DFT results

HSE06 ΔSCF on r²SCAN+rVV10 geometries gives an O atom (in C2H5OZn; bonded to C and Zn) of the adsorbed product of the step O-ZnEt* + N2O → O-Zn(OEt)* + N2 (earlier: ZnEt2 binds at O-H and loses Et as C2H6) on hydroxyl-covered wurtzite-type ZnO(0001) bearing 5.6 bridge-bonded OH groups per square nanometer (coverage = 0.92/nm2) (remark: its lab check passed, but had no case like this; the slab has an unscreened polarization field; the slab's own field lowers the top's lines by roughly 0.2 eV against the substrate's; the product may have lower forms) an O 1s binding energy (referenced to the vacuum level of the adsorbate-free surface, calibrated to one measured line) of 533.67 eV and an O 1s relative binding energy (substrate line set to zero) of 0.56 eV.
HSE06 ΔSCF on r²SCAN+rVV10 geometries gives an O atom (in Cl2MoO2; bonded to Mo, and to Si of the surface) of reacted MoO2Cl2 (turned into Cl3MoO2 (with Cl from the slab, on Si)) on Cl-terminated Si$_{0.5}$Ge$_{0.5}$(100)-(2×1) (one Cl per dimer atom) (coverage = 0.82/nm2) (remark: its lab check passed, but had no case like this; one random arrangement of the alloy; other products may be lower; less sure, as electrons probably drifted into a level that the hole pulls down) an O 1s binding energy (referenced to the vacuum level of the adsorbate-free surface, calibrated to one measured line) of 536.84 eV.
r²SCAN ΔSCF on r²SCAN+rVV10 geometries predicts that a surface O atom (bonded to H and 2 Al, and to Al of the adsorbate; donating 2 H bonds to O; 0.1 Å above the adsorbate-free surface's top heavy atom) beside the adsorbed product of the step O-H* + AlH3(NEtMe2) → O-AlH2(NEtMe2)* + H2 on hydroxylated (0001) surface of α-Al$_{2}$O$_{3}$ with a bridging OH density of 15.3 nm⁻² (coverage = 0.73/nm2) (remark: its lab check passed, but had no case like this; the product may have lower forms) has an O 1s binding energy (referenced to the vacuum level of the adsorbate-free surface, calibrated to one measured line) of 536.00 eV, an O 1s relative binding energy (substrate line set to zero) of 1.76 eV, an O 1s CLS in the initial-state approximation, relative to the substrate peak of 1.22 eV and an O 1s final-state shift vs. the substrate line of 0.54 eV.
HSE06 ΔSCF on r²SCAN+rVV10 geometries predicts that a surface O atom (bonded to Si, and to Si of the adsorbate; accepting an H bond from O; 0.2 Å below the adsorbate-free surface's top heavy atom) beside the adsorbed product of the step O-H* + SiH3(NiPr2) → O-SiH3* + HNiPr2 on α-quartz SiO2(10-10) with 7.6 vicinal silanols per nm² (coverage 0.76 per nm²) (remark: its lab check passed, but had no case like this; the product may have lower forms) has an O 1s binding energy (referenced to the vacuum level of the adsorbate-free surface, calibrated to one measured line) of 538.25 eV and an O 1s relative binding energy (substrate line set to zero) of 0.16 eV.
PBEsol ΔSCF on r²SCAN+rVV10 geometries predicts that a surface O atom (bonded to Hf, and to Hf of the adsorbate; level with the adsorbate-free surface's top heavy atom) beside the adsorbed product of the step O-Hf(NMe2)3* + H2O → O-Hf(NMe2)2(OH)* + HNMe2 (earlier: Hf(NMe2)4 binds at O-H and loses NMe2 as HNMe2) on amorphous HfO2 with 6.7 OH per nm² (coverage 0.84 per nm²) (remark: its lab check passed, but had no case like this; one small patch, and a learned potential made the glass; the product may have lower forms) has an O 1s binding energy (referenced to the vacuum level of the adsorbate-free surface, calibrated to one measured line) of 534.59 eV and an O 1s relative binding energy (substrate line set to zero) of 0.08 eV.
r²SCAN ΔSCF on r²SCAN+rVV10 geometries predicts that an O atom (in C5H7O2; bonded to C, and to In of the surface; one of 2 alike) of reacted acetylacetone (enol) (split into C5H7O2 (on In) and H (on O)) on fluorinated (111) surface of cubic bixbyite In$_{2}$O$_{3}$ with 3.4 bridging F atoms per nm² (coverage = 0.56/nm2) (remark: its lab check passed, but had no case like this; other products may be lower) has an O 1s binding energy (referenced to the vacuum level of the adsorbate-free surface, calibrated to one measured line) of 536.86 eV, an O 1s relative binding energy (substrate line set to zero) of 1.47 eV, an O 1s CLS in the initial-state approximation, relative to the substrate peak of 0.57 eV and an O 1s final-state shift vs. the substrate line of 0.90 eV.
r²SCAN ΔSCF on r²SCAN+rVV10 geometries gives an O atom (in OH; bonded to H, and to Si of the surface; donating an H bond to O; one of 2 alike) of reacted H2O2 (split into 2 × OH (on Si)) on Si(110):H with a single H on every topmost Si atom (coverage = 0.80/nm2) (remark: other products may be lower) an O 1s binding energy (referenced to the vacuum level of the adsorbate-free surface, calibrated to one measured line) of 536.42 eV.
r²SCAN ΔSCF gives an O atom (bonded to 2 Hf at 2.01 to 2.02 Å and 1 Ti at 2.11 Å; 2.9 Å from the defect's centre; 2.1 Å into the monoclinic HfO2(001) from the electrode's outer plane) at interstitial B (0.6 Å outside the electrode's outer plane) in a stack of metal-insulator-metal stack (monoclinic HfO$_{2}$(001), Ti$_{3}$AlC(001) electrodes) (remark: atoms' shifts narrowly missed their lab check; one small model of the interface; the stack's own moments are left out; the oxide's binding energies are probably too high) an O 1s CEBE (zero at E$_{F}$, scale calibrated to one measured line) of 530.68 eV.
HSE06 ΔSCF on r²SCAN+rVV10 geometries predicts that a surface O atom (bonded to 2 Ga, and to Ga of the adsorbate; level with the adsorbate-free surface's top heavy atom) beside reacted GaMe3 (split into C2H6Ga (on O) and CH3 (on Ga)) on bare β-Ga2O3(010) (coverage 0.73 per nm²) (remark: its lab check passed, but had no case like this; the surface is metastable, as it has a lower form; other products may be lower) has an O 1s binding energy (referenced to the vacuum level of the adsorbate-free surface, calibrated to one measured line) of 536.21 eV and an O 1s relative binding energy (substrate line set to zero) of -0.08 eV.
RPBE ΔSCF on r²SCAN+rVV10 geometries predicts that an O atom (bonded to N, and to Ta of the surface) of intact adsorbed NO on adsorbate-free cubic-phase TaN(100) with structural distortion (coverage = 0.65/nm2) (remark: its lab check passed, but had no case like this; the thin slab distorts; the surface is metastable, as it has a lower form; the slab is probably too thin, so it may be 0.4 eV off; a bond of the surface opens) has a binding energy of the O 1s photoemission line (zero at the Fermi level, calibrated using one measured line) of 531.86 eV.
r²SCAN ΔSCF on r²SCAN+rVV10 geometries gives an O atom (bonded to C and Hf) of intact adsorbed Hf(OtBu)4 on bare Ru(0001) (coverage 0.63 per nm²) (remark: its lab check passed, but had no case like this) a binding energy of the O 1s photoemission line (zero at the Fermi level, calibrated using one measured line) of 530.87 eV.
r²SCAN ΔSCF on r²SCAN+rVV10 geometries predicts that a surface O atom (bonded to 2 Zr, and to Si of the adsorbate; 0.1 Å above the adsorbate-free surface's top heavy atom) beside reacted SiMe3Cl (split into C3H9Si (on O) and Cl (on Zr)) on bare monoclinic-phase ZrO$_{2}$ (001) substrate (coverage = 0.93/nm2) (remark: its lab check passed, but had no case like this; the surface is metastable, as it has a lower form; other products may be lower) has an O 1s binding energy (referenced to the vacuum level of the adsorbate-free surface, calibrated to one measured line) of 536.43 eV, an O 1s relative binding energy (substrate line set to zero) of 0.75 eV, an O 1s CLS in the initial-state approximation, relative to the substrate peak of 0.16 eV and an O 1s final-state shift vs. the substrate line of 0.59 eV.
RPBE ΔSCF on r²SCAN+rVV10 geometries gives an O atom (in ClMoO2; bonded to Mo, and to 3 W of the surface) of reacted MoO2Cl2 (split into ClMoO2 (on W) and Cl (on W)) on W(110) with one threefold-site O atom per two top-layer W atoms (2×1 periodicity) (coverage = 0.88/nm2) (remark: its lab check passed, but had no case like this; other products may be lower) a binding energy of the O 1s photoemission line (zero at the Fermi level, calibrated using one measured line) of 530.80 eV.
RPBE ΔSCF on r²SCAN+rVV10 geometries predicts that an O atom (bonded to C; O-C 1.17 Å; one of 3 alike) of intact adsorbed Mo(CO)6 on bare Pt(111) slab (coverage = 0.94/nm2) (remark: its lab check passed, but had no case like this; at best metastable, as a reacted form is lower) has a binding energy of the O 1s photoemission line (zero at the Fermi level, calibrated using one measured line) of 531.28 eV.